IGZO in P2/m, defect pair of a fluorine interstitial defect and a hydrogen interstitial defect (F_i–H_i), Ga and Zn ordered in rows, charge 0, atom: O with 1 H at 0.97 Å, 2 Ga at 1.84 to 2.06 Å and 1 F at 2.24 Å, 1.0 Å from the defect by PBEsol ΔSCF on r2SCAN geometries (remark: such values missed their lab check) -> ΔEB(O 1s) relative to the same site in the perfect lattice 1.11 eV, O 1s XPS chemical shift vs. the mean of all oxygen sites in the defect-free crystal 1.37 eV